Computed values

formula & space group & case & expt. & theory & result \\
\hline
Ca4BiTe2Br & Cccm & - & - & TM & optical absorption threshold at 10 per micron 2.007 eV; power reflection coefficient at 589 nm 30.14 %; refractive index n (λ = 589 nm) 3.316; optical constant k at λ = 589 nm 0.599; refractive index n (λ = 193 nm) 1.393; optical constant k at λ = 193 nm 1.795 \\
V2Se3SH2 & Pm & - & - & vdW-DF2 & optical absorption threshold at 10 per micron 1.600 eV; power reflection coefficient at 589 nm 52.28 %; refractive index n (λ = 589 nm) 5.001; optical constant k at λ = 589 nm 2.430; refractive index n (λ = 193 nm) 0.922; optical constant k at λ = 193 nm 1.038 \\
cubic BP & - & - & refractive index = 3 (at 632.8 nm, 298 K, Brewster angle) & PBEsol & optical absorption threshold at 10 per micron 3.440 eV; power reflection coefficient at 589 nm 28.86 %; refractive index n (λ = 589 nm) 3.321; optical constant k at λ = 589 nm 0.000; refractive index n (λ = 193 nm) 2.569; optical constant k at λ = 193 nm 3.889 \\
monoclinic BiMoN3 (bismuth molybdenum nitride) & C2/c & - & - & PBEsol & optical absorption threshold at 10 per micron 1.730 eV; power reflection coefficient at 589 nm 40.14 %; refractive index n (λ = 589 nm) 4.142; optical constant k at λ = 589 nm 1.112; refractive index n (λ = 193 nm) 1.910; optical constant k at λ = 193 nm 2.280 \\
WSSe & Pnnm & - & - & rev-vdW-DF2 & optical absorption threshold at 10 per micron 1.931 eV; power reflection coefficient at 589 nm 42.20 %; refractive index n (λ = 589 nm) 4.629; optical constant k at λ = 589 nm 0.592; refractive index n (λ = 193 nm) 1.800; optical constant k at λ = 193 nm 2.359 \\
triclinic As3Fe2P5Si8 & P1 & - & - & HLE16 & optical absorption threshold at 10 per micron 1.804 eV; power reflection coefficient at 589 nm 45.65 %; refractive index n (λ = 589 nm) 4.934; optical constant k at λ = 589 nm 1.048; refractive index n (λ = 193 nm) 1.462; optical constant k at λ = 193 nm 2.989 \\
Cs2NiBrCl5 & I4mm & I substituting for Cl (site 1 of 2), 20% I & - & EV93 & optical absorption threshold at 10 per micron 1.456 eV; refractive index n (λ = 193 nm) 1.916; optical constant k at λ = 193 nm 0.041 \\
VSe2H & R3m & - & - & HSE12 & optical absorption threshold at 10 per micron 2.588 eV; power reflection coefficient at 589 nm 37.95 %; refractive index n (λ = 589 nm) 4.208; optical constant k at λ = 589 nm 0.000; refractive index n (λ = 193 nm) 1.216; optical constant k at λ = 193 nm 2.623 \\
rhombohedral SSb4Se7Si & R3m & - & - & MN15-L & optical absorption threshold at 10 per micron 1.859 eV; power reflection coefficient at 589 nm 36.69 %; refractive index n (λ = 589 nm) 4.006; optical constant k at λ = 589 nm 0.502; refractive index n (λ = 193 nm) 1.227; optical constant k at λ = 193 nm 1.817 \\
Ga2AlIn3N6 & P1 & - & - & PBEsol & optical absorption threshold at 10 per micron 2.459 eV; power reflection coefficient at 589 nm 21.44 %; refractive index n (λ = 589 nm) 2.662; optical constant k at λ = 589 nm 0.377; refractive index n (λ = 193 nm) 2.292; optical constant k at λ = 193 nm 1.450 \\
monoclinic SrTi3O7 (strontium titanium oxide) & P21/m & - & - & r2SCAN & optical absorption threshold at 10 per micron 3.790 eV; power reflection coefficient at 589 nm 16.75 %; refractive index n (λ = 589 nm) 2.385; optical constant k at λ = 589 nm 0.000; refractive index n (λ = 193 nm) 2.042 \\
triclinic Al2Rb2SSe3 & P1 & - & - & HSE12s & optical absorption threshold at 10 per micron 4.819 eV; power reflection coefficient at 589 nm 11.52 %; refractive index n (λ = 589 nm) 2.028; optical constant k at λ = 589 nm 0.000; refractive index n (λ = 193 nm) 2.674; optical constant k at λ = 193 nm 1.202 \\
monoclinic As3MgP & Pc & - & - & GW (G0W0 from r2SCAN) & optical absorption threshold at 10 per micron 2.197 eV; power reflection coefficient at 589 nm 34.40 %; refractive index n (λ = 589 nm) 3.798; optical constant k at λ = 589 nm 0.370; refractive index n (λ = 193 nm) 1.863; optical constant k at λ = 193 nm 2.713 \\
orthorhombic CsO5SbSr2 & Immm & - & - & mBJ & optical absorption threshold at 10 per micron 5.100 eV; power reflection coefficient at 589 nm 8.403 %; refractive index n (λ = 589 nm) 1.816; optical constant k at λ = 589 nm 0.000; refractive index n (λ = 193 nm) 1.986; optical constant k at λ = 193 nm 0.156 \\
Cd2TiO4 & P4322 & - & - & HLE17 & optical absorption threshold at 10 per micron 3.235 eV; power reflection coefficient at 589 nm 16.11 %; refractive index n (λ = 589 nm) 2.341; optical constant k at λ = 589 nm 0.000; refractive index n (λ = 193 nm) 1.884; optical constant k at λ = 193 nm 1.446 \\
orthorhombic NSi & Pnnm & - & NSi (phase not stated): refractive index = 2.2 (at 1550 nm, LPCVD film, nominal composition) & HSE06 & optical absorption threshold at 10 per micron 4.333 eV; power reflection coefficient at 589 nm 13.16 %; refractive index n (λ = 589 nm) 2.138; optical constant k at λ = 589 nm 0.000; refractive index n (λ = 193 nm) 1.866; optical constant k at λ = 193 nm 0.879 \\